## ZrAuAl [F-43m], +1% biaxial strain in the (001) plane
EAM (force field) results
mean atomic volume: 22.7 Å3/atom

## Sr2AlNbO6 [Fm-3m]
LDA results
mean atomic volume: 11.4 Å3/atom

## MgSc₂SnO₆ [No. 146]
r2SCAN results
mean atomic volume: 11.5 Å3/atom

## CuSnBi [No. 216]
r2SCAN results
mean atomic volume: 24.3 Å3/atom

## Cd₇Sn [No. 225]
MACE-MPA-0 (machine-learned potential) results
mean atomic volume: 23.7 Å3/atom

## IrPdCuGa [No. 216]
rev-vdW-DF2 results
mean atomic volume: 13.8 Å3/atom

## SrNbNO₂ [No. 46]
PET-OMAD-S (machine-learned potential) results
mean atomic volume: 13.0 Å3/atom

## Ag₃O₂ [No. 166]
LDA results
mean atomic volume: 15.2 Å3/atom

## Ca₂MoO₅ [No. 5], 3 GPa
PBEsol results
mean atomic volume: 14.3 Å3/atom

## HfTiN2O [I4mm], -1.6% biaxial strain in the (110) plane
PBEsol results
mean atomic volume: 15.1 Å3/atom

## ZrVW₂N₂ [No. 38]
optPBE-vdW results
mean atomic volume: 13.0 Å3/atom

## BeZnGe₂Sb₄ [No. 82]
HSE06 results
mean atomic volume: 26.9 Å3/atom